Calculated properties

H1 Si1 Y1 (Cmcm) | phonons alone in r2SCAN, at 300 K | mean free path of conduction electrons at 300 K with the r2SCAN meta-GGA: 18.2 nm
Ra2IF3 (P-3m1) | r²SCAN | density ρ: 6.81 g/cm3 | E_compound − E_competing phases: 19 meV atom⁻¹ | cohesive energy: 4.72 eV/atom
potassium pentafluorotellurate (KTeF₅) (Pbcm) | r²SCAN | bulk modulus K: 15 GPa
Ga1 Ir1 Si1 (F4̄3m) | PBEsol | volume: 16 Å^3/atom
Be1 Cu1 Si1 (P4/nmm) | phonons alone in r2SCAN, at 300 K | mean free path of conduction electrons at 300 K with the r2SCAN meta-GGA: 11.6 nm
HCl (P63/m) | r2SCAN+D4 | density ρ: 1.54 g/cm3 | E_compound − E_competing phases: 18 meV atom⁻¹; vs experimental value: HCl (cubic, Fm-3m): density = 1.48 g/cm³ (98.36 K)
Br1 Ca1 H2 N1 (Imma) | r²SCAN | density ρ: 2.62 g/cm3 | E_compound − E_competing phases: -37 meV atom⁻¹ | cohesive energy: 3.78 eV/atom
Sc2NF2 (P-3m1) | r2SCAN+rVV10, for the best-conducting or the mean polarisation | threshold energy for interband transitions to give ε″ = 1 (most conductive or averaged polarisation): 2.29 eV | lowest plasmon resonance energy (max-conductivity or avg. polarization): 2.17 eV